Computed values

Compound & Symmetry & System & Theory & Remark & Result \\
\hline
C$_{26}$H$_{8}$F$_{4}$N$_{4}$S$_{2}$ & P2$_{1}$/c, #14 & - & r²SCAN+D3(BJ) & doubtful & average electron effective mass 1.84 mₑ \\
spinel Ni$_{2}$GeO$_{4}$ & - & - & DFT (PBEsol) & - & volume 9.8 Å³ per atom \\
C5H4I2OS2 & C2/c & - & r²SCAN+D3(BJ) & - & E$_{form}$ -0.17 eV per atom \\
Hf$_{2}$Pt$_{6}$B & Fm$\bar{3}$m, #225 & - & SevenNet-l3i5 (machine-learned potential) & - & lowest optical phonon frequency at Γ (imaginary shown as negative) 14.97 cm^-1 \\
tetragonal YNbO$_{4}$ & - & +2% equibiaxial strain in (001) & PET-MAD-S 1.6 (machine-learned potential) & - & strain energy per atom 9.406 meV/atom; mean in-plane stress σ$_{∥}$ (positive = tensile) 5.846 GPa \\
Ca2MgAsN & P4/mmm & - & DFT (r2SCAN) & - & mass density 3.353 g/cm³; average nearest-neighbour interatomic distance 2.428 Å; a-axis length 4.790 Å; c 4.173 Å; mean distance between the arsenic site and the 12 closest atoms 3.247 Å \\
U2RhMg8 & P4/mmm & - & PBEsol+SOC & - & density of electronic states g(E) within roughly 0.4 eV on either side of the Fermi level 1.649 states/eV per atom; maximum local spin moment 2.210 Bohr magnetons; maximum absolute local orbital moment 3.583 Bohr magnetons \\
Ce2Au2O2TeS & Imma & - & DFT (PBEsol) & - & magnetic moment 0.09 μB/atom \\
ZnIn2O4 & Cmcm & - & DFT (PBEsol) & - & calculated E$_{g}$^dir 0.740 eV \\
Ti3S5Te & P31m & on the lattice of Hf3S5Te & r²SCAN+D3(BJ) & - & calculated band gap 0.49 eV \\
RbMgSb & P4/nmm, #129 & - & PET-OMAD-S (machine-learned potential) & without LO-TO splitting & maximum zone-center phonon frequency (no LO-TO splitting) 251 cm^-1 \\
ordered Pd$_{5}$Se$_{0.5}$S$_{3.5}$ & P1, #1 & - & DFT (r2SCAN) & - & first-shell Pd bond distance (max.) 2.700 Å \\